Calculated properties

DFT (r2SCAN) predicts that Ga₂SeTe₂(010) (space group Cc) (14.0 Å film) has an E_vac − E_CBM of 4.25 eV.
HISS gives the (110) surface of CuMoO4 (space group Cmcm) (14.4 Å film) an E_vac − E_CBM of 3.33 eV.